the gas-phase dissociative ionization e⁻ + SiHFBr → SiHBr + F⁺ + 2 e⁻ by ωB97M-V//ωB97X-D3(BJ) (remark: not checked against measurements) → reaction threshold energy from thermochemistry at 0 K 22.38 eV
non-crystalline silicon oxycarbide containing 9 atom % C but no H (simulation cell Si42C10O64), one Ar atom, bottleneck of one cell, ring = 6 Si + 1 C + 5 O, d(bottleneck center–nearest atom) = 1.79 Å in the unperturbed host, guest–host d_min = 2.44 Å for Ar···O by r2SCAN+rVV10 (remark: the glass is a bond-switching model) → length of the activated jump 8.1 Å, maximum net displacement of a glass atom in the jump over the barrier 0.0 Å, energy barrier for that single jump from its higher-energy side at coarser settings 3.30 eV, energy barrier for that single jump from its lower-energy side at coarser settings 3.31 eV
polar orthorhombic (Pca21) Hf0.5Zr0.5O2 with Al on 6.25% of the cation sites and compensating vacancies on 1.56% of the O sites, clamped to the polar phase's (001) plane at -2% biaxial strain, in its own lowest orientation, one quasi-random Hf15Zr15Al2O63 cell by HSE06 on r2SCAN+rVV10 geometries (remark: not checked against measurements) → ΔE vs. polar Pca21 film -23.4 meV per formula unit
decomposition of surface-bound CH3NCH2 to surface-bound CH2NCH2 and hydrogen adatom on Cu(111) by r2SCAN+rVV10//rev-vdW-DF2 (remark: not checked against measurements) → energy of reaction with all species adsorbed separately 0.35 eV
gaseous aniline, C atom (bonded to N and 2 C), molecule in vacuo by r2SCAN+rVV10 → carbon–nitrogen bond length 1.39 Å, length of the C–C bond 1.40 Å
amorphous SiO2 of ordinary density, built by bond switching, reaction Si-O + NH3 → Si-NH2 + H-O of one molecule with one Si-O bond, at the bond with the lowest transition state found by PBE0-D3(BJ) on r2SCAN+rVV10 geometries (remark: barely checked against measurements; the glass is a bond-switching model; probably about 0.2 eV too low, to judge by coupled cluster on molecules) → E_act with respect to the molecule's most favorable state next to the bond 1.05 eV
gas-phase ligand exchange Al(CH3CH(CH3)O)(CH3)2 + Si2H6 → AlH(CH3)2 + CH3CH(CH3)OSiH2SiH3 by transition-state theory with Eckart tunneling on r2SCAN-D4//ωB97X-D3(BJ) (remark: not checked against measurements; overstated, as the saddle lies below the reactants) → log₁₀[k∞(100 °C)/(cm³ molec⁻¹ s⁻¹)] -18.5, log₁₀[k∞(200 °C)/(cm³ molec⁻¹ s⁻¹)] -16.7, log₁₀[k∞(300 °C)/(cm³ molec⁻¹ s⁻¹)] -16.1, log₁₀[k∞(400 °C)/(cm³ molec⁻¹ s⁻¹)] -16.0
amorphous TiO2 with 4.1 OH per 100 Å² of surface, tricarbonyl(trimethylenemethane)ruthenium adsorbed on a full inhibitor layer of pyridine (bound by pyridine + H* → C5H6N*; 1.4 per nm²), 1.46 nm² supercell by transition-state theory on ωB97M-V//r2SCAN+rVV10 (remark: not checked against measurements; one patch of a glass that a learned potential made; the reference layer relaxed to a lower form; with estimated vibrations) → activation energy for molecular desorption from the Arrhenius equation at 250 °C 0.67 eV, log10 of the rate coefficient for molecular desorption in s⁻¹ at 150 °C 9.5, log10 of the rate coefficient for molecular desorption in s⁻¹ at 250 °C 11.1, log10 of the rate coefficient for molecular desorption in s⁻¹ at 350 °C 12.1
clean Ru(0001), reaction [C4H9S]* + CoCp(CO)2 → [C4H9S]Co(C5H5)(CO)* + CO (CoCp(CO)2 = dicarbonyl(cyclopentadienyl)cobalt) at a full inhibitor layer of butanethiol (bound by BuSH → C4H9S* + ½ H2; 5.7 per nm²), less one molecule per cell,, 1.57 nm² supercell, gas pressure 10 Pa by transition-state theory on r2SCAN+rVV10 (remark: not checked against measurements; a spectator ligand has slipped on or left its metal; from a constrained structure, not a true saddle; other bonds change too; the top may be a constrained point on the way into the layer; with estimated vibrations) → log10 of the net rate per site in s⁻¹ at 150 °C, ignoring competing reactions -7.5, log10 of the net rate per site in s⁻¹ at 250 °C, ignoring competing reactions -6.3, log10 of the net rate per site in s⁻¹ at 350 °C, ignoring competing reactions -5.4
HBr adsorbed on bare Ir(111), coverage 0.98 per nm², intact by r2SCAN+rVV10 (remark: this method missed its lab check; at best metastable, as a reacted form is lower in r2SCAN+rVV10) → adsorption energy (negative if bound) -0.47 eV
silicon [Fd-3m, cubic], γ-line for a rigid shift of 1/6[11-2] on the (111) plane, glide set, 3% compressive strain normal to the slip plane, including the work done against the constant normal stress by PBEsol on r2SCAN geometries (remark: not checked against measurements) → unstable SFE with out-of-plane relaxation only 1904 mJ/m², generalized stacking fault energy (GSFE) at the end of the slip path, relaxed only normal to the fault plane 62.4 mJ/m²
the reactant complex of the gas-phase reaction HfCl4 + Si(NH2)(OSiH3)3 → Hf(NH2)Cl3 + SiCl(OSiH3)3, singlet; second reactant: a molecular model of an amino group on oxide; surface modeled: silicon oxynitride by ωB97X-D3(BJ) → Si–Cl distance (bond formed in the reaction) 3.46 Å, MBO(Si–Cl) for the bond formed during the reaction 0.04